First-principles data

At the harmonic transition-state theory on optB88-vdW//rev-vdW-DF2 level, H2O* + Cl* → HCl* + OH* on Al/Cu-terminated θ-CuAl2(101) (remark: the same calculation in rev-vdW-DF2 missed its lab check on barriers) shows a log10 of the forward reaction rate per site in s⁻¹ at unit coverages and 200 °C of 7.7, a log10 of the forward reaction rate per site in s⁻¹ at unit coverages and 300 °C of 8.6, a log10 of the forward reaction rate per site in s⁻¹ at unit coverages and 400 °C of 9.2 and a log10 kb (s⁻¹ per site, unit coverages) at 300 °C of 12.1. According to r2SCAN+rVV10, Os/TaC(100) (single adatom, bare surface) (remark: this method missed its lab check on barriers) has a ΔE_hop, easy direction of 0.367 eV. According to HSE06 on r2SCAN geometries, an In atom (bonded to 6 O; 3.79 Å from the defect) at an O vacancy holding one H (charge -1; as H on metal; the missing O was bonded to 3 Ga; nearest metals Ga at 1.7 Å, Ga at 2.0 Å, Ga at 2.2 Å, Ga at 3.0 Å and Zn at 3.3 Å) in amorphous InGaZnO4 (cooled at 3 K/ps) (remark: such values missed their lab check, which had only other elements; a learned potential made the glass; metals trap two of the electrons, and in HSE06 such forms are almost never as stable as charge +1) has a ¹¹⁵In C_Q of 219 MHz. According to HSE06 ΔSCF on r2SCAN+rVV10 geometries, a C atom (in a molecule with no bond to the surface; bonded to 2 H, N and C) of intact adsorbed (3-aminopropyl)triethoxysilane on silylated SiO2 (α-cristobalite, (101) face) with 2.4 –OSi(CH₃)₃ and 2.4 residual OH per nm² (at a coverage of 0.61/nm²) (remark: not checked against measurements; one of several forms of this termination) has a core-level C 1s binding-energy shift (relative to C bonded to 2 H, N and C in gaseous APTES) of -0.50 eV. According to ωB97M-V/SMD//B3LYP-D4 with no outer waters, [Ir(SO4)(H2O)5]+ (solvent: water) (octahedral, singlet, ligand bound by 1 sulfuryl O; ligand, in any protonation state: sulfate) has a partial charge on Ir from IAO population analysis of 1.37 e, an intrinsic atomic orbital (IAO) charge of the SO4 ligand of -1.44 e, a mean net charge per inner-sphere water molecule in the intrinsic atomic orbital basis of 0.21 e and a q_IAO(most positive H) of 0.454 e. According to r2SCAN+rVV10//rev-vdW-DF2, the reaction AlCpI2* → AlCpI* + I* on Al-terminated Ni2Al3(10-11) (remark: the same calculation in rev-vdW-DF2 missed its lab check) has an ETS relative to the gas-phase reactant of -2.61 eV. According to r2SCAN+rVV10 with HSE06 band edges, nitrogen on the antimony site (N(Sb)) in ordered Ga0.5Al0.5Sb (P-4m2) (alloy with an ordered atomic arrangement) (remark: a charge may not be stable) has a lowest stable charge state of -2 e. According to transition-state theory on ωB97M-V//r2SCAN+rVV10, the reaction C2H5* + H* → C2H6(g) (recombinative desorption) at two bonded surface atoms (Al-C2H5 and Sb-H) on otherwise clean AlSb(110) (1.61 nm² cell) (remark: r2SCAN+rVV10 missed its lab check on barriers) has a log10 of the rate coefficient for crossing the barrier, in s⁻¹, at 400 °C of 2.2, a log10 of the rate coefficient for crossing the barrier, in s⁻¹, at 550 °C of 4.1 and a log10 of the rate coefficient for crossing the barrier, in s⁻¹, at 700 °C of 5.5. At the PBEsol ΔSCF on r2SCAN+rVV10 geometries level, an N atom (in C10H24N3W; bonded to 2 C and W) of the adsorbed product of the step O-H* + W(NtBu)2(NMe2)2 → O-W(NtBu)2(NMe2)* + HNMe2 on hydroxylated α-Al2O3(0001) (15.3 bridging OH/nm²) (at a coverage of 0.73/nm²) (remark: its lab check passed, but had no case like this; the product may have lower forms) shows a N 1s core ionization energy (relative to the vacuum level of the surface with no adsorbate, calibrated using one experimental peak) of 401.81 eV. According to r2SCAN+rVV10//rev-vdW-DF2, the reaction BH3* → BH2* + H* on Ir(111) precovered with 1.9 hfac per nm² (1.61 nm² cell, hfac: hexafluoroacetylacetonate) (remark: the same calculation in rev-vdW-DF2 missed its lab check on clean surfaces' barriers; no saddle was found on the path) has a barrier along the proposed path, relative to the adsorbed reactant of 0.21 eV and a maximum energy along the proposed path relative to the separately adsorbed products of 0.16 eV. At the r2SCAN ΔSCF level, C on O's site next to La on Hf's site in monoclinic HfO2 (P21/c) (charge -1, on the O site with 4 Hf at 2.14 to 2.25 Å, atom: C with 1 O at 1.58 Å, 3 Hf at 2.09 to 2.34 Å and 1 La at 2.45 Å, part of the defect) (remark: such values missed their lab check) shows a ΔEB(C 1s) relative to C_i (q = +4) of -9.68 eV, an initial-state C 1s binding-energy shift with respect to the C interstitial with charge +4 of -8.49 eV and a core-hole screening contribution to the C 1s binding-energy shift with respect to the carbon interstitial with charge +4 of -1.19 eV. At the r2SCAN on HSE06 geometries level, the lithium–vacancy complex (Li(Al)–V(N)) in AlN (aluminum nitride) (charge +2, spin 1/2, about Cs symmetry, nucleus: Al with 4 N at 1.86 to 1.90 Å, 1.9 Å from the atom with the most spin, mean of 2 alike) shows a quadrupole coupling constant CQ(²⁷Al) of 4.87 MHz and a spin density integrated over the atom's Voronoi cell of -0.005 electrons.